First-principles data

With rev-vdW-DF2, we obtain for the reaction Mo(CH2CHCH2)Cp(CO)* → Mo(CH2CHCH2)(CO)* + (Cp)* on Mo(111) (remark: DFT didn't follow the whole path) a Mo-C bond length in the transition state (breaking bond) of 2.61 Å, an abs(ν_imag) at the TS, rigid slab of 88 cm^-1, a Q_ads^TS (Bader, net) of -2.01 e and a zero-point energy correction to the forward activation energy of -0.12 eV.